Computed values

zinc-blende GaP, Vac_{Ga}-Vac_{P} associate, net charge -2 e
functional: DFT-r2SCAN
remark: such values missed their lab check, which had only other elements; one k-point can split like atoms by about 0.3 eV
initial-state Ga 2p binding-energy shift from the perfect crystal (mean over 2 atoms 4.0 Å from the defect's centre, the lower in value of 2 sorts there): -0.82 eV
initial-state Ga 2p binding-energy shift from the perfect crystal (mean over 2 atoms 4.0 Å from the defect's centre, the higher in value of 2 sorts there): -0.71 eV
initial-state Ga 2p binding-energy shift from the perfect crystal (one atom 4.7 Å from the defect's centre): -0.76 eV
initial-state Ga 2p binding-energy shift from the perfect crystal (mean over 2 atoms 4.8 Å from the defect's centre): -0.75 eV